Compound; Symmetry; System; Functional; Remark; Result; experiment
Al₈N₄P₂SbAs; Pm, #6; -; r2SCAN; -; "average distance from As to its 4 nearest neighbors 2.468 Å; average distance from Sb to its 4 nearest neighbors 2.732 Å"; -
scandium zinc silicide (Sc₄Zn₃Si); R-3m, #166; (10-10) face, 5.4 Å film; r2SCAN; -; "average nearest-neighbor distance 2.741 Å; slab thickness between the outermost nuclei 4.076 Å; shortest interatomic distance 2.690 Å"; -
NbW₃S₃Se₅; Pm, #6; neutral selenium vacancy (site 4 of 5), 24-atom cell; HISS; doubtful: the average over energy may be far from the value at the Fermi level itself, and can even change the other way; density of states N(E) averaged over approximately E_F ± 0.4 eV 0.099 states/eV per atom; -
Y₄GaTeSe₂; P2/m, #10; neutral yttrium vacancy (next to 1 Ga, 3 Se and 2 Te), 32-atom cell, from the pure elements; r2SCAN; -; E_form 1.88 eV; -
CaMgBi intermetallic; -; (100)-oriented film, about 9 Å thick (on the ordered crystal's own axes), with Ba for the outermost Ca; PBEsol+D3(BJ); -; density of states N(E) averaged over approximately E_F ± 0.2 eV 0.492 states/eV per atom; -
BeGeN₂; -; (110)-oriented film, about 7 Å thick (on the ordered crystal's own axes), with Ca for the outermost Be; r2SCAN; -; valence band maximum below the vacuum level 2.76 eV; -
TiRh₅Zn₂ intermetallic; I4/mmm, #139; -; HSE12; -; calculated band gap 0.00 eV; -
ordered HgSe₀.₂Te₀.₈; Cm, #8; (010) face, 4.6 Å film; HSE06; -; valence band maximum below the vacuum level 5.50 eV; -
β-zinc pyrovanadate; -; -; PBEsol; -; formation energy per atom -2.08 eV atom⁻¹; -
lead titanium oxide (Pb₂Ti₃O₈); C2/m, #12; (110) face, 5.3 Å film; HSE06; -; valence band maximum below the vacuum level 6.43 eV; -
Ga₃Al₃PAs₅; P1, #1; neutral arsenic vacancy (site 1 of 5), 24-atom cell; PBEsol; -; calculated gap between the highest occupied and lowest unoccupied levels 0.000 eV; -
TiCu₂Al₄ intermetallic; R3m, #160; -; EAM (force field); -; "Hill-averaged shear modulus G_H 28.05 GPa; E_VRH 75.30 GPa; single-crystal elastic constant C11 140.6 GPa; single-crystal elastic constant C12 70.82 GPa; single-crystal elastic constant C13 52.98 GPa; single-crystal elastic constant C33 99.22 GPa"; -
AuAg₄Al intermetallic; Cmmm, #65; -; r2SCAN; -; atomic volume 16.9 Å^3/atom; -
scandium zinc silicide (Sc₃Zn₄Si₂); P31m, #157; -; rev-vdW-DF2; -; density of states N(E) averaged over approximately E_F ± 0.4 eV 0.384 states/eV per atom; -
neptunium palladium silicide (NpPd₂Si₂); I4/mmm, #139; -; PBEsol+SOC; not the ground state; "density of states N(E) averaged over approximately E_F ± 0.4 eV 1.436 states/eV per atom; highest spin moment of any atom 3.092 μB; largest single-atom μ_orb (magnitude) 3.138 μB"; -
Ga₄Al₃P₂As₅; R3m, #160; gallium-site iron (site 3 of 4), 1 in 12; r2SCAN; -; substitution energy 1.68 eV; -
PtCoO2; R-3m; Ni substituting for Co, 1 in 7; HSE06; -; "density of states N(E) averaged over approximately E_F ± 0.4 eV 0.092 states/eV per atom; electron spin polarization in an energy window around E_F 1.67 %; total spin moment per cell 2.017 μB; highest spin moment of any atom 1.692 μB"; -
Sr₂GeO₄ (strontium orthogermanate); P2₁/m, #11; (100) face, 10.8 Å film; PBEsol; -; electron affinity 2.45 eV; -
hafnium cobalt arsenide (HfCo₄As₂); P4₂/mnm, #136; (100) face, 10.4 Å film; r2SCAN; -; "density of states N(E) averaged over approximately E_F ± 0.2 eV 0.518 states/eV per atom; electron spin polarization in an energy window around E_F -32.05 %; highest spin moment of any atom 2.062 μB"; -
ordered Hf₀.₂₅Zr₀.₅Ti₀.₂₅SiO₄; P-4m2, #115; -; MACE-MPA-0+D3(BJ) (machine-learned potential); -; "transverse sound velocity v_t of the polycrystalline aggregate 4.420 km/s; elastic Debye temperature θ_D 665.7 K"; -
yttrium platinum silicide (Y₂Pt₅Si₂); P4/mmm, #123; yttrium-site titanium (12-fold site), 1 in 8; PBEsol; -; density of states N(E) averaged over approximately E_F ± 0.4 eV 0.414 states/eV per atom; -
CsBF4; Pnma; -; vdW-DF3-opt1; doubtful: it includes the strain energy of another functional's geometry; formation energy per atom -3.20 eV atom⁻¹; formation enthalpy = -1887.8 kJ/mol (298 K)
Nb14WZn; P4/mmm; neutral Zn-on-Nb antisite (site 2 of 5), 32-atom cell, from the pure elements; r2SCAN; -; E_form -0.16 eV; -
Ca3Pd2Ag; P4/mmm; -; r2SCAN; -; density of states N(E) averaged over approximately E_F ± 0.4 eV 0.379 states/eV per atom; -
CoCu2Al2; I4mm; (110) surface, 4.2 Å film; HISS; -; magnetization M 0.36 μB per atom; -
HgPbSn₄TeSSe₄; Cmmm, #65; -; HSE06; -; calculated band gap 0.00 eV; -
ZrSnPtSeS₅; Cm, #8; -; r²SCAN+rVV10; -; CBM effective mass 0.89 m₀; -
Ca2WO5; C2; (001) surface, 16.1 Å film; BEEF-vdW; -; valence band maximum below the vacuum level 5.65 eV; -
ordered MoS₁.₇₅Te₀.₂₅; Cm, #8; neutral sulfur vacancy (site 4 of 7), 24-atom cell, from the pure elements; SevenNet-0+D3(BJ) (machine-learned potential); -; E_form 3.20 eV; -
Ta2NbMoB4; Amm2; -; PBEsol; doubtful: two programs disagree under PBEsol; "imaginary refractive index (589 nm) 2.815; imaginary refractive index (193 nm) 2.338"; -
ordered PtSe₁.₈Te₀.₂; Cm, #8; ultrathin sheet, 1 layer; rVV10; doubtful; electron affinity 4.62 eV; -
WC-type ruthenium monoboride; -; -; PBEsol; -; density of states N(E) averaged over approximately E_F ± 0.4 eV 0.301 states/eV per atom; -